First-principles data

Q: What does r2SCAN give for neutral P on the Al site (site 2 of 7) in monoclinic Al$_7$P$_5$As$_2$ [Cm] (42-atom cell)?
A: The calculated largest energy gap near the Fermi level is 1.261 eV and the calculated E$_{LUMO}$ − E$_{HOMO}$ is 0.271 eV.

Task: estimate the r2SCAN0 result for AgCu2PS4 [Pmn21].
Answer: calculated largest energy gap near the Fermi level 3.522 eV and calculated E$_{LUMO}$ − E$_{HOMO}$ 3.522 eV